First-principles data

[r²SCAN on HSE06 geometries] baddeleyite-type HfO2, Nb incorporated on the Hf sublattice paired with an O vacancy, charge -1, spin 1, on the O site with 4 Hf at a mean 2.20 Å, about C1 symmetry, nucleus: Nb with 6 O at 2.12 to 2.26 Å, part of the defect and with the most spin (remark: not checked against measurements): ⁹³Nb quadrupolar coupling constant (C_Q) = -27.2 MHz
[PBEsol on HSE06 geometries] rutile SnO2 (P42/mnm, #136), Ga incorporated on the Sn sublattice paired with Nb incorporated on the Sn sublattice, charge +1, spin 1/2, about Cs symmetry, nucleus: Nb with 6 O at 1.86 to 2.09 Å, part of the defect, 4.81 Å from the atom with the most spin (remark: not checked against measurements): ⁹³Nb quadrupolar coupling constant (C_Q) = 47.4 MHz